Calculated properties

AgCuLa$_2$Se$_4$ [Pma2]
functional: r2SCAN+D4
hole mass (harmonic mean over directions): 0.843 m_e

Cd$_2$S$_3$Zn [P3m1], (11$\bar{2}$0) surface, 8.1 Å film
functional: PBEsol
remark: doubtful: it includes the strain energy of another functional's geometry
surface energy: 0.39 J/m²